Calculated properties

According to SCAN0, PbZn$_3$SSe$_3$ in Pmm2 has a theoretical E$_g$ (direct) of 2.946 eV.
According to r2SCAN meta-GGA, C in Fd-3m ([111] axis strained uniaxially by -2.4%) has a theoretical E$_g$ (direct) of 5.614 eV. In experiments on unstrained C (diamond, Fd-3m), the smallest direct gap is 7.12 eV (natural diamond, onset of direct absorption, optical absorption).
According to CAM-B3LYP, Cs$_2$LiInI$_4$ in P2/m has a theoretical E$_g$ (direct) of 6.161 eV.
At the MS1 level, BeTe in P42/mnm shows a theoretical E$_g$ (direct) of 2.622 eV. In experiments on BeTe (zinc blende, F-43m), the smallest direct gap is 4.1 eV (300 K, optical reflection).
According to DD-r2SCANH+SOC, Cd$_4$HgS$_4$Te in Imm2 (ε$_{biax}$ = -2% in the (001) plane) has a theoretical E$_g$ (direct) of 1.088 eV.
At the HSE06 hybrid DFT level, KGaPH in P3m1 shows a theoretical E$_g$ (direct) of 2.792 eV.
According to r2SCAN0, CdMg$_2$S$_2$Se in Imm2 has a theoretical E$_g$ (direct) of 3.981 eV.
At the DD-r2SCANH+SOC level, K$_2$O in Pnma shows a theoretical E$_g$ (direct) of 5.360 eV.
At the GGA-PBEsol level, MgCdSe2 in Pmc21 shows a theoretical E$_g$ (direct) of 1.500 eV.
At the DSH level, HfPbO4 in Cmmm (on the lattice of HfSnO4) shows a theoretical E$_g$ (direct) of 4.033 eV.
According to HSE06 hybrid DFT, TlSe-type TlInTe2 in I4/mcm has a theoretical E$_g$ (direct) of 0.895 eV.
According to B3LYP, KRbRuSe$_2$Cl$_4$ in I-4m2 has a theoretical E$_g$ (direct) of 1.380 eV.